{"formula": "Hg3Zn3SSe5", "sg": "P3m1", "xc": "PET-MAD-S 1.6 (machine-learned potential)", "remark": "without LO-TO splitting", "highest zone-center phonon frequency [cm⁻¹]": 269}